{"formula": "Fe3CoNi2Zn2N2", "sg": "#69", "xc": "DFT (r2SCAN)", "remark": "doubtful: the cell and its end members may not have kept one structure", "energy of mixing from Fe2NiZnN and Co2NiZnN in the P4/mmm structure [meV/atom]": -4.180}